1. Tb6CoTe2 in Pmc21: r2SCAN+rVV10 (remark: 4f levels left out) calculated electronic band gap 0.0 eV
2. CaF₆Mo in R3̄, no. 148: r2SCAN+U ΔEf -3.3 eV atom⁻¹
3. BaCuSn2 in Cmcm, (100) surface: r2SCAN+rVV10 surface energy γ 0.8 J m-2
4. AgZn2AlS4 in I-42m: HSE06 hybrid DFT ΔEf -0.9 eV atom⁻¹
5. Hf₅In in Cmmm, no. 65: Eliashberg theory (on r2SCAN's linear response, with PBEsol's spin-orbit correction) r2SCAN superconducting coherence length in the clean limit, including any spin-orbit correction 22 nm, λ × mean-squared phonon energy from r2SCAN (SOC correction included, if any) 140 meV², logarithmic average phonon frequency ω_log in r2SCAN, including any spin-orbit correction 10.3 meV
6. NiPdTe in P4/nmm, no. 129: r2SCAN meta-GGA magnetic moment per atom 0.0 μB per atom
7. chalcopyrite CaGeN₂: an optimally tuned hybrid (PBE-based, with a spin-orbit correction) calculated optimally tuned hybrid-functional separation between the lowest direct gap and the fundamental gap 0.00 eV
8. F₆H₆O₂Ti in P321, no. 150: r2SCAN+rVV10 crystal density 2.43 g/cm^3, decomposition energy ΔEd (compound minus competing phases) 14 meV per atom, E_coh 4.11 eV atom⁻¹
9. BaCaPb in Pnma, no. 62: r2SCAN+rVV10 magnetic moment per atom 0.0 μB per atom
10. BiLi₃O₄ in P2/c, no. 13: r2SCAN meta-GGA ΔEf -1.7 eV atom⁻¹
11. Sn₃Ti₅ in P6₃/mcm, no. 193, (112̄2) facet: r2SCAN+rVV10 work function φ 4.1 eV
12. CaNbO₄ in P2₁/c, no. 14, (111) facet: r2SCAN meta-GGA valence band maximum below the vacuum level 5.8 eV
13. O₆Sn₃W in R3, no. 146: a fit to the RPA's screening (on r2SCAN's bands) reciprocal screening length 1.27 Å⁻¹
14. Ga₃LaO₇Sr in Cmm2, no. 35: r2SCAN meta-GGA r²SCAN fraction of the positive part of CTE(300 K) compensated by modes with γi < 0 0.00 %, mean linear thermal expansion coefficient at room temperature within the full quasi-harmonic approximation (r2SCAN) 9.0 ×10⁻⁶ K⁻¹, r2SCAN mismatch in average coefficient of linear thermal expansion over 300–1000 K against a target of 5 × 10⁻⁶/K 4.76 ×10⁻⁶ K⁻¹
15. Li4In4Sn in I4/mmm: r2SCAN+rVV10 rigidity modulus 15 GPa, Young's modulus 39 GPa
16. N₂ScTi₂ in Immm, no. 71, (105) facet: r2SCAN meta-GGA surface energy γ 1.9 J m-2
17. cerussite (PbCO3) in Pnma: HSE06+D3 calculated electronic band gap 4.7 eV [lab value: band gap = 4.4 eV]
18. orthorhombic perovskite CaHfS₃, (100) facet: r2SCAN+rVV10 surface energy γ 0.9 J m-2
19. Sr6Sb3O in Cmc21: r2SCAN+rVV10 (remark: the magnetic order is undecided) maximum local magnetic moment 0.03 Bohr magnetons, magnetic polarization J 0.02 T, absolute value of the spin polarization at EF 33 %
20. Bi₂GeTe₄ in R3̄m, no. 166: vdW-DF3-opt2 crystal density 7.35 g/cm^3, decomposition energy ΔEd (compound minus competing phases) 4 meV per atom [lab value: density = 7.54 g/cm³ (hexagonal, experimental density)]
21. N₂SiTi₃ in P6₃/mmc, no. 194: r2SCAN, for the best-conducting or the mean polarisation (remark: above a zero of ε1 at 0.36 eV that is too damped to count) lowest plasmon energy for the most conductive or the average polarisation 16.03 eV
22. Pb3Ti2O7 in I4/mmm: HSE06 hybrid DFT calculated electronic band gap 2.6 eV
23. Cu₂MgSnTe₄ in I4̄2m, no. 121: HSE06, with r2SCAN's spin-orbit correction calculated photodiode band gap 0.83 eV
24. Ca₃Ga₂Zn₃ in Cmcm, no. 63, (021) facet: r2SCAN meta-GGA work function φ 3.0 eV
25. CaPb₃Te₄ in R3̄m, no. 166: HSE06 hybrid DFT calculated smallest direct gap 1.44 eV
26. CdNi₄Yb in F4̄3m, no. 216: r2SCAN meta-GGA crystal density 10.30 g/cm^3, E_coh 3.84 eV atom⁻¹, density of states at the Fermi energy 1.37 per eV per atom
27. chalcopyrite AgGaS2 in I-42d: r2SCANh calculated electronic band gap 2.3 eV [lab value: band gap = 2.62 eV (298 K)]
28. Ir6Al2B in Fm-3m: r2SCAN meta-GGA compression modulus 292 GPa
29. double perovskite Gd₂O₆TiZn: r2SCAN meta-GGA ΔEf -3.2 eV atom⁻¹
30. AgNd₂Pd₂ in P4/mbm, no. 127: r2SCAN meta-GGA ΔEf -0.7 eV atom⁻¹
31. AgGaSe₄Zn₂ in I4̄2m, no. 121: r2SCAN meta-GGA r2SCAN high-frequency relative permittivity 7.05
32. NbPd₂ScSn₂ in R3m, no. 160: r2SCAN meta-GGA rigidity modulus 57 GPa, Young's modulus 148 GPa